First-principles data

formula & symmetry & case & theory & remark & result \\
\hline
Ti$_{3}$Ta$_{3}$C$_{4}$Si$_{2}$ & P$\bar{3}$m1 & V$_{\mathrm{Ta}}^{0}$ center (6-fold site), 48-atom supercell & r2SCAN & - & mean radial shift ⟨Δr⟩ of the defect's first neighbours (negative if inward) 0.067 angstrom; largest host-atom relaxation distance 0.091 angstrom \\
La$_{6}$Ge$_{3}$I$_{5}$ & P$\bar{1}$ & - & r2SCAN & - & density of states within about 0.4 eV of the Fermi energy 0.248 states/eV per atom \\
RuCoCuAl & F$\bar{4}$3m & - & MACE-MPA-0 (machine-learned potential) & - & minimum optical phonon frequency ω$_{min}$ at the Γ point (imaginary modes negative) 153.4 cm⁻¹ \\
Mg$_{2}$Pb$_{3}$S$_{5}$ & C2/m & S$_{\mathrm{Pb}}^{0}$ center (site 2 of 2), 40-atom supercell, referenced to the pure elements & PBEsol+D3(BJ) & doubtful: it includes the strain energy of another functional's geometry & energy of formation 2.3 eV \\